r2SCAN predicts that α-silicon nitride(10-11) surface (remark: may be polar) has a surface energy per unit area of 3.01 J/m2. In experiments on Si3N4 (phase not stated), the mean surface energy is 1.8 J/m² (powder, clean, not oxidised). r2SCAN predicts that Au7ZnAl2(101) surface (I4/mmm) has a surface energy per unit area of 0.85 J/m2. r2SCAN+rVV10 predicts that the (112) surface of MgZnTe2 (P-4m2) has a surface energy per unit area of 0.44 J/m2. r2SCAN+rVV10 predicts that Li2CuSb(110) surface (F-43m) has a surface energy per unit area of 0.72 J/m2.